## monoclinic EuV(PO4)2 (C2/m)
r2SCAN+U results
enthalpy of formation: -2.83 eV atom⁻¹

## tetragonal TmCrO4 (I4_122)
HSE06 hybrid DFT results
remark: 4f moments left out
maximum absolute site-projected moment within Cr spheres: 0.79 μB